DFT results

r²SCAN + SOC predicts that WFePt₄ in P4/mmm has a Fe orbital magnetic moment (spin quantization axis along a) of 0.047 Bohr magnetons. r2SCAN gives SrFe₂O₄ in P2₁/c an energy width of the spin-wave spectrum of 155 meV, a max. magnon speed of 42 km s⁻¹ and a minimum spin-wave velocity of 34 km s⁻¹.